compound	space group	case	theory	remark	isotropic ¹¹¹Cd hyperfine coupling a [MHz]	axial ¹¹¹Cd hyperfine coupling b (A∥ = a + 2b) [MHz]
wurtzite GaN	P63mc	Cd on Ga's site, charge 0, spin 1/2, about Cs symmetry, nucleus: Cd with 4 N at 2.14 to 2.26 Å, part of the defect, 2.26 Å from the atom with the most spin	PBEsol on HSE06 geometries	the isotropic part lacks core polarization	126	-26.7